At the LAK on r²SCAN geometries level, an O atom (bonded to 1 In, 1 Ga and 1 Zn; 2.65 Å from the defect) at an O vacancy holding two H (charge +2; as one H on metal and a hydroxyl; the missing O was bonded to 2 Ga and 1 Zn; nearest metals Ga at 2.0 Å, Zn at 2.1 Å, Ga at 2.5 Å, Ga at 3.1 Å and In at 3.4 Å) in amorphous InGaZnO4 (remark: such values missed their lab check; a learned potential made the glass) shows a ¹⁷O quadrupolar coupling constant C_Q of 4.48 MHz.